* copper (Cu) (Fm$\bar{3}$m, cubic), Ru–Ru solute pair (both atoms on Cu lattice sites), 108-site cell, d$_{pair}$ = 3.64 Å, site-to-site distance 3.57 Å, 4 host neighbors in common: r²SCAN (remark: this method missed its lab check on indium's pairs in Cu and Ag; the interaction reaches far, so further shells and periodic images may matter; may not be converged with the k-mesh) binding energy (positive for attraction) -0.013 eV